compound & case & theory & remark & segregation energy from a substitutional site in bulk Rh (negative if bound) (most stable site) [eV] \\
\hline
Al at the Σ5 (001) twist grain boundary in fcc Rh & one solute atom per 0.72 nm² & RPBE & the same calculation in r2SCAN missed its lab check & -0.14 \\